r2SCAN run on BaCu3 (Pmmn, No. 59) finished: bulk modulus = 50 GPa
r2SCAN run on NbMnRh2 (P4/mmm, No. 123) finished: bulk modulus = 210 GPa
r2SCAN+U run on FeGeSbO6 (P-31c, No. 163) finished: bulk modulus = 197 GPa
r2SCAN run on CaPdIrO6 (P-31c, No. 163) finished: bulk modulus = 109 GPa
r2SCAN run on NiPd2Sb4 (C2/m, No. 12) finished: bulk modulus = 94 GPa
r2SCAN run on La2Ga3Si (P-6m2, No. 187) finished: bulk modulus = 78 GPa
r2SCAN run on Hf4In3 (P6/mmm, No. 191) finished: bulk modulus = 113 GPa
r2SCAN+U run on AgMnV2O7 (C2) finished: bulk modulus = 85 GPa
r2SCAN+U run on Co7Sb2O12 (C2, No. 5) finished: bulk modulus = 158 GPa
r2SCAN+rVV10 run on tetragonal TlInSe2 finished: bulk modulus = 32 GPa
r2SCAN+rVV10 run on Ba6TeSe3S2 (C2/m) finished: bulk modulus = 40 GPa
r2SCAN run on MgAg4In (C2/m) finished: bulk modulus = 86 GPa
r2SCAN run on Sr3Mg7Ge4 (C2/m) finished: bulk modulus = 45 GPa
r2SCAN run on Mn4GeS8 (F222) finished: bulk modulus = 26 GPa
r2SCAN run on SrFeOS (P21/m) finished: bulk modulus = 75 GPa
r2SCAN run on Mg4MnPt5 (P4/mmm, No. 123) finished: bulk modulus = 144 GPa
r2SCAN+rVV10 run on SrCaMgAsP (Cmc2_1, No. 36) finished: bulk modulus = 49 GPa
r2SCAN run on CaAu2F8 (I422) finished: bulk modulus = 40 GPa
r2SCAN+rVV10 run on (N2H6)(HPO3F)2 (C2/c, No. 15) finished: bulk modulus = 32 GPa
r2SCAN run on FeIr5Al6 (Cmmm) finished: bulk modulus = 244 GPa
r2SCAN run on Hf3IrN (Cmcm, No. 63) finished: bulk modulus = 201 GPa
r2SCAN run on Ru2NbSn (I4/mmm, No. 139) finished: bulk modulus = 233 GPa
r2SCAN run on Sc2PSe (R-3m, No. 166) finished: bulk modulus = 94 GPa
r2SCAN run on La2Pt5Cu5 (Pmmm, No. 47) finished: bulk modulus = 158 GPa
r2SCAN run on KYF4 (P31) finished: bulk modulus = 55 GPa
r2SCAN run on SrYAgS3 (P2_1/m, No. 11) finished: bulk modulus = 55 GPa
r2SCAN run on CrAl5 (R-3c) finished: bulk modulus = 82 GPa
r2SCAN run on HfTiGe (I4/mmm, No. 139) finished: bulk modulus = 138 GPa
r2SCAN run on Hf2PdAu3 (P4mm, No. 99) finished: bulk modulus = 176 GPa
r2SCAN run on Ru5Sn7 (I4mm, No. 107) finished: bulk modulus = 143 GPa
r2SCAN+rVV10 run on Sr2Bi3 (Immm, No. 71) finished: bulk modulus = 40 GPa
r2SCAN run on Hf2Co2Pt2ZnAl (P-4m2, No. 115) finished: bulk modulus = 179 GPa